Calculated properties

According to rev-vdW-DF2, the CH₃CH₂CH₂CH₂/TiSi(210) adsorption system (Si-terminated surface, crystal axes chosen so that b < c < a) (remark: this method missed its lab check) has a formation energy relative to CH₄(g) and H₂(g) of 2.11 eV.
According to HISS, an O vacancy near the interface of orthorhombic Hf₀.₅Zr₀.₅O₂(100) on amorphous Al₂O₃ (0.8 Å into the orthorhombic Hf0.5Zr0.5O2 from interface 1, at a site bonded to 1 Al + 1 Hf + 1 Zr, Fermi level at the VBM of orthorhombic Hf0.5Zr0.5O2, against O2 molecules) (remark: one site in one model; not checked against measurements) has an E_form(q = +2) of -3.69 eV, an E_form(q = +1) of 1.48 eV and an E_form(q = 0) of 6.83 eV.
According to HISS, substitutional F at the O site in a-InGaZnO with In:Ga:Zn = 2:3:1 (E_F = E_CBM, chemical potentials from ½F₂ and ½O₂, O site with bonds of 1.86 Å to Ga, 2.05 Å to Zn, and 2.10 and 2.30 Å to In before substitution) (remark: a learned potential made the glass; not checked against measurements; one site in one model) has an E_form, charge state +1 of -0.55 eV.
At the rev-vdW-DF2 level, CCCHCCF* on Al/Cu-terminated θ-CuAl₂(101) (remark: this method missed its lab check) shows a formation energy (gas-phase references: CH₄, HF, H₂) of 8.70 eV.
According to RPBE//rev-vdW-DF2, CH₂OH adsorbed on Ir(111) with a precoverage of 2.9 PF₃ nm⁻² (1.03 nm² of surface per periodic cell) (remark: the same calculation in rev-vdW-DF2 missed its lab check on clean surfaces) has a formation energy (gas-phase references: CH₄, H₂O, H₂) of 1.62 eV and a change in adsorption energy relative to the clean surface (positive = weaker binding) of 0.01 eV.
According to HSE06, O_i near the a-Al₂O₃/a-In₃GaZn₂O₈ interface (2.9 Å into the amorphous Al2O3 from interface 2, bonded to 2 Al + 1 In at charge +2, bonded to 2 Al + 1 Zn at charge -2, Fermi level at the VBM of amorphous In3GaZn2O8, against O2 molecules) (remark: one site in one model; includes a wider rearrangement of the stack; not converged with the cell's size; its depth differs with its charge; not checked against measurements) has an E_form(q = -2) of 4.08 eV.
At the HSE06 level, a Ga vacancy near the interface between HfO₂ and GaN(0001) (4.2 Å into the GaN from interface 2, the N face, (000-1), of GaN against HfO2, at a site bonded to 4 N, Fermi level at the VBM of GaN, against α-Ga) (remark: one site in one model; the defect moves or rebonds away from this site; includes a wider rearrangement of the stack; not converged with the cell's size; a hybrid's energy for a metal is a doubtful reference; not checked against measurements) shows an E_form(q = +4) of 3.16 eV.
According to r2SCAN+rVV10//rev-vdW-DF2, SiI3 adsorbed on Mo/Si-terminated tetragonal MoSi2(110) (remark: the same calculation in rev-vdW-DF2 missed its lab check) has a formation energy (gas-phase references: HI, SiH₄, H₂) of -4.91 eV.
According to r2SCAN, an O vacancy near the interfaces of HfO₂ over SiO₂ on Si(110) (1.9 Å into the amorphous SiO2 from interface 1, the upper (110) face of Si against SiO2, at a site bonded to 2 Si, Fermi level at the VBM of Si, against O2 molecules) (remark: one site in one model; a nearby site is lower; a lower state of another sort isn't counted; not checked against measurements) has an E_form(q = +1) of 6.02 eV.
At the optB88-vdW//rev-vdW-DF2 level, atomic O adsorbed on Ru(10-15) precovered with 1.2 dmbd per nm² (1.69 nm² cell, dmbd: 2,3-dimethylbutadiene) (remark: the same calculation in rev-vdW-DF2 missed its lab check on clean surfaces) shows a formation energy relative to H₂O(g) and H₂(g) of -0.92 eV.
At the r2SCAN+rVV10//rev-vdW-DF2 level, adsorbed SiH₂Cl on the Si-terminated (110) surface of Mo₃Si at a preadsorbed Si coverage of 8.9 atoms nm⁻² (1.35 nm² of surface per periodic cell) (remark: the same calculation in rev-vdW-DF2 missed its lab check on clean surfaces) shows a formation energy (gas-phase references: SiH₄, HCl, H₂) of -1.71 eV and a change in adsorption energy relative to the clean surface (positive = weaker binding) of 0.31 eV.
At the HISS level, V_Ge near the SiO₂/Si₀.₅Ge₀.₅(001) interface with Si₀.₅Ge₀.₅ coherently strained to Si (d = 9.0 Å into Si₀.₅Ge₀.₅, interface 2, 2 Ge + 2 Si neighbours bonded to the site, E_F at VBM of Si₀.₅Ge₀.₅, Ge reference) (remark: one site in one model; a nearby site is lower; a lower state of another sort isn't counted; not checked against measurements) shows an E_form(q = 0) of 4.04 eV.